BEEF-vdW gives Rb$_3$K$_3$OTe$_2$ (Fmm2) a theoretical minimum direct band gap of 1.151 eV.
DFT-PBEsol predicts that VWRhPt (Pmmm) (shear strain of +1.5% between the [100] and [001] directions) (remark: without LO-TO splitting) has an ω$_{max}$(Γ) of 246 1/cm.
PBEsol+DMFT gives PdSn2 (Fm-3m) (-1.5% uniaxial strain along [001]) a largest long-lived d-shell local moment in the paramagnetic state of 0.020 Bohr magnetons, a largest instantaneous d-electron local moment of 0.711 Bohr magnetons and a quasiparticle mass enhancement of 1.007.
OFR2 predicts that YNiSi$_2$ (R-3m) has a mean atomic volume of 16.2 Å³ per atom.